Calculated properties

We ran HSE06-D3(BJ)//r²SCAN+rVV10 on Mo(CO)6 adsorbed on a full inhibitor layer of 1,2,4-triazole (bound by triazole + OH* → C2H2N3* + H2O; 3.4 per nm²) on amorphous SiO2 with 4.1 OH per nm² (1.45 nm² cell) (remark: not checked against measurements; one patch of a glass that a learned potential made; the slab has a lower form) and found that its molecular adsorption energy (negative if bound) is -0.63 eV.